Computed values

When tetragonal PbMgCs2Te4 (space group I-42m) is calculated with PET-OMat-S (machine-learned potential), the volume is 42.0 Å³ per atom. We ran r2SCAN meta-GGA on AgZn3InSe5 (space group P1) and found that its volume is 24.7 Å³ per atom. We ran PET-OMAD-S (machine-learned potential) on tetragonal ordered Ga0.5Al0.5Sb (space group P-4m2) and found that its shear modulus (Hill average) is 27.83 GPa, its Young's modulus (Hill average) is 69.99 GPa, its elastic constant C11 is 90.65 GPa, its elastic constant C12 is 17.57 GPa, its elastic constant C13 is 35.63 GPa and its elastic constant C33 is 73.45 GPa. When monoclinic Li2Rb2SiO4 (space group C2/m) is calculated with r2SCAN meta-GGA, the formation energy is -1.98 eV per atom. We ran PET-OMat-S (machine-learned potential) on Cd3Sc3As3SeS2 (space group Cm) and found that its volume is 28.1 Å³ per atom. We ran MACE-MPA-0 (machine-learned potential) on tetragonal Bi2Mn2Ba (space group I4/mmm) (under 0.5 GPa) (remark: without LO-TO splitting) and found that its highest zone-center phonon frequency is 157 cm⁻¹. When rhombohedral Ba2AsI (space group R-3m) is calculated with PET-OMAD-S (machine-learned potential), the volume is 40.4 Å³ per atom. We ran B3PW91 on Mg2Cd4S3Se3 (space group P3m1) and found that its computed band gap is 2.40 eV. When AgZn2AlO4 (space group I-42m) is calculated with SevenNet-0 (machine-learned potential), the bulk modulus is 120 GPa. When Cr3Si-type SnMo3 (-1% (001) biaxial strain) is calculated with HSE06 hybrid DFT, the density of states within about 0.2 eV of the Fermi level is 0.468 states/eV per atom, the energy relative to the unstrained cell is 5.249 meV/atom and the mean in-plane stress, positive in tension is -5.193 GPa. We ran r2SCAN meta-GGA on monoclinic NbLuS4 (space group C2/c) and found that its formation energy is -1.51 eV per atom. We ran DFT (PBEsol) on Ti3Os (space group Immm) and found that its bulk modulus is 169 GPa. When tetragonal MgSrRb2Sb2 (space group P-4m2) (constrained to the Rb2CaMgSb2 lattice) is calculated with r2SCANh, the computed band gap is 2.01 eV. We ran DFT (PBEsol) on Sc6Bi2SbS3 (space group C2/m) (+1.6% uniaxial strain along [010], other dimensions held) and found that its lowest optical phonon at the zone centre (negative if imaginary) is 69.82 cm⁻¹. We ran DFT (PBEsol) on wurtzite-stannite ZnAg2SiS4 (-2% (001) biaxial strain) (remark: without LO-TO splitting) and found that its highest zone-center phonon frequency is 530 cm⁻¹. We ran HISS on orthorhombic Zn2MgTe3 (space group Imm2) and found that its computed band gap is 2.88 eV.